{"compound": "AgZn₂GaSe₄", "space_group": "Pm, #6", "method": "GW (G0W0 from HSE06)", "calculated min. direct gap [eV]": 1.13}
{"compound": "Y4IrAg", "space_group": "F-43m", "method": "r²SCAN", "electric field gradient Vzz at Ir [×10²¹ V/m²]": 25.2, "ηQ(Ir)": 0.00, "size of the Ir NMR quadrupolar coupling CQ [MHz]": 497, "position of the highest-frequency peak in the iridium NQR spectrum [MHz]": 248}
{"compound": "Fe2NbIn", "space_group": "P4/mmm", "method": "r2SCAN+SOC", "magneto-crystalline anisotropy energy density K_MCA [MJ/m³]": 1.18, "E_MAE [meV per magnetic atom]": 0.23}
{"compound": "GaF₃(0001) covered by As(0001)", "method": "r2SCAN+rVV10", "shortest nearest-neighbor distance across the interface [Å]": 3.05, "interface dipole Δ [eV]": -1.64}